substitutional Ga on the As site near the interface of Al2O3 on cation-terminated In0.5Ga0.5As(001), 2.6 Å deep in In0.5Ga0.5As, measured from interface 1 (upper cation-terminated (001) face of In0.5Ga0.5As against Al2O3), 2 Ga + 2 In neighbours by r²SCAN (remark: one site in one model; one charge is only metastable; includes a wider rearrangement of the stack; not converged with the cell's size; its depth differs with its charge; the same calculation in HSE06 missed its lab check) => transition level above valence band of In0.5Ga0.5As (+2/+1) 0.35 eV, transition level above valence band of In0.5Ga0.5As (+1/0) -0.25 eV
missing arsenic atom near the interface of In0.5Ga0.5As coherently grown on InP(001), 0.8 Å from interface 1 on the In0.5Ga0.5As side, at a site with 1 Ga and 3 In nearest neighbours by HSE (remark: one site in one model; one charge is only metastable; this method missed its lab check) => transition level above valence band of In0.5Ga0.5As (+3/+2) -0.04 eV, transition level below conduction band of In0.5Ga0.5As (+3/+2) 0.55 eV, transition level above valence band of InP (+3/+2) 0.43 eV, transition level below conduction band of InP (+3/+2) 0.89 eV, transition level above valence band of In0.5Ga0.5As (+3/+1) -0.27 eV, transition level below conduction band of In0.5Ga0.5As (+3/+1) 0.78 eV